Simulation summary

Formula; Space group; System; Method; Result
Mg10TiSnO8(BO3)4; C2/m, monoclinic; tin-119 Mössbauer spectra; DFT-r2SCAN; "isomer shift against CaSnO3 or SnO2 (Sn) 0.20 mm/s; quadrupole splitting (Sn) -1.48 mm/s; field gradient Vzz (Sn) 17.5 ×10²¹ V/m²; field gradient's asymmetry (Sn) 0.31"
SrTiOsO6; C2, monoclinic; osmium-189 Mössbauer spectra; DFT-r2SCAN; isomer shift against a source of ¹⁸⁹Ir (Os) -1.01 mm/s
C32H34N4O10; P-1; -; r²SCAN+rVV10; electron effective mass 12.00 electron masses
Cu4GaGe; Cmcm, orthorhombic; -; DFT-r2SCAN; states at the Fermi level 0.31 per eV per atom